First-principles data

| Crystal | Theory | Length of the Zr-C bond to the dissociating ligand before dissociation [angstrom] | sum of Wiberg-Mayer bond orders to the leaving ligand | Relaxed force constant of the bond that breaks [N/m] | Total Bader charge of the departing ligand in the reactant complex [e] | Unrelaxed electronic dissociation energy [kJ mol⁻¹] |
|---|---|---|---|---|---|---|
| gas-phase reaction Zr(CH2Ph)Cl3 → ZrCl3 + CH2Ph | PBE0-D3(BJ) | 2.240 | 0.72 | 147 | -0.40 | 322 |